First-principles data

Task: estimate the r²SCAN with spin–orbit coupling result for Na5SbS4Br2 in Amm2.
Answer: valence-band spin splitting 0.00 meV and spin splitting of the conduction band 0.00 meV

Q: What does r²SCAN+U give for Al<sub>3</sub>Cr<sub>2</sub>O<sub>12</sub>Y<sub>3</sub> in No. 230?
A: The magnetic moment is 0.30 μB per atom.

Q: What does r2SCAN meta-GGA give for Au<sub>4</sub>CaScZn<sub>2</sub> in No. 166?
A: The DOS at E<sub>F</sub> with SOC is 0.43 per eV per atom.

Task: estimate the r2SCAN meta-GGA result for EuF<sub>6</sub>Fr<sub>2</sub>Tl in No. 225.
Answer: VB1–VB2 splitting in the spin channel of the VBM 0.10 eV